Calculated properties

* Sc3MnC4 (Immm), no spin: DFT-r2SCAN shear modulus 133 GPa, Young's modulus 324 GPa
* UTa2Nb2 (R-3m, no. 166): DFT-r2SCAN magnetic moment 0.34 μB per atom
* Cs2LiInF6 (Fm-3m, no. 225): DFT-r2SCAN electronic permittivity 2.36, lowest optical vibration at Γ 85 cm⁻¹, highest vibration at Γ, with the longitudinal shift 455 cm⁻¹
* Th(SO4)F2 (C2/c, no. 15): DFT-r2SCAN volume 16.7 Å³ per atom